Calculated properties

| compound | system | functional | remark | result |
|---|---|---|---|---|
| adsorbed CH3CHI on Me-amd-precovered (2.5 nm⁻²) Ir(111) | 1.61 nm² cell, Me-amd: N,N'-dimethylacetamidinate | r²SCAN+rVV10//rev-vdW-DF2 | the same calculation in rev-vdW-DF2 missed its lab check on clean surfaces | formation energy referenced to gas-phase CH4, HI and H2 0.52 eV |
| Al(Me-amd) adsorbed on Al-terminated NiAl(100) | Me-amd: N,N'-dimethylacetamidinate | r²SCAN+rVV10//rev-vdW-DF2 | the same calculation in rev-vdW-DF2 missed its lab check | formation energy (reference phases: Al(s), CH4(g), NH3(g), H2(g)) 1.96 eV |
| SiH3 adsorbed on Mo(321) precovered with 7.2 Br per nm² | 1.11 nm² cell | rev-vdW-DF2 | this method missed its lab check on clean surfaces; an adsorbed state may be short-lived | formation energy referenced to gas-phase SiH4 and H2 -1.49 eV; weakening of adsorption relative to the clean surface (positive if weaker) 0.95 eV |
| Rh(cyclo[CH2CH2CHCHCH2CHCHCH]) adsorbed on Rh(100) | - | optB88-vdW//rev-vdW-DF2 | the same calculation in rev-vdW-DF2 missed its lab check | formation energy relative to Rh(s), CH4(g) and H2(g) 6.87 eV |